RPBE ΔSCF on r2SCAN+rVV10 geometries gives a surface Ru atom (bonded to 9 Ru, and to C and S of the adsorbate; 0.2 Å above the adsorbate-free surface's top heavy atom) beside reacted thiophene (rearranged) on Ru(0001) (clean surface) (at a coverage of 0.99/nm²) (remark: its lab check passed, but had no case like this; other products may be lower) a Ru 3d5/2 binding energy (referenced to the Fermi level, calibrated to one measured line) of 279.94 eV and a Ru 3d5/2 chemical shift referenced to the substrate's own Ru 3d5/2 line of -0.06 eV.